Simulation summary

* rhombohedral Y5As6 (R-3m), without spin polarization: DFT-r2SCAN volume 24.1 Å³ per atom
* tetragonal Fe3NiAl4 (P4/mmm): DFT-r2SCAN net spin moment 0.00 Bohr magnetons per atom
* γ-Y2Si2O7 (P21/c): r2SCAN+U, at the ground state's structure estimated depth of the Ce³⁺ 5d level below the conduction band edge 0.72 eV
* triclinic SrMnSiO5 (P-1): DFT-r2SCAN modulus of rigidity (G) 72 GPa, elastic modulus 178 GPa
* monoclinic Li2Ni23O24 (P2/m): r2SCAN+U net spin moment 0.04 Bohr magnetons per atom
* monoclinic Ta6Ir2Pt5Sn7 (C2), helium in an interstitial position (He_i): DFT-r2SCAN He-induced change in net cell magnetic moment (one atom added) 0.00 μB
* orthorhombic TiO2 (titanium dioxide) (Pbcn): DFT-r2SCAN lightest principal electron mass 1.10 m_e, electron effective mass in the heaviest direction 16.12 m_e, splitting between the lowest and next conduction bands at the conduction band minimum 0.02 eV, minimum energy separation to the next conduction band for states near the CBM 0.00 eV, energy separation between the CBM and the opposite-spin conduction band edge 0.00 eV, smallest principal effective mass of holes 2.06 m_e [measured: TiO2 (anatase, I41/amd): electron mass 1 m_e (single crystal), hole mass 0.8 m_e]
* orthorhombic BeSc2Te4 (Pnma): r2SCAN+rVV10 net spin moment 0.00 Bohr magnetons per atom
* monoclinic CaHf2SnS6 (P21/m): r2SCAN+rVV10 formation energy from the elements -1.65 eV/atom
* triclinic V8O9 (P-1): DFT-HSE06 formation energy from the elements -2.56 eV/atom
* hexagonal Nb2S3(11-22) surface (P6322): DFT-r2SCAN (remark: may be polar) surface energy 1.38 J m⁻²
* YAl3S6 (R3), Be on Al's site: r2SCAN, against HSE06's band edges donor ionisation energy (EC − ED) 2.28 eV, energy of the defect's acceptor level (E_VBM = 0) 0.85 eV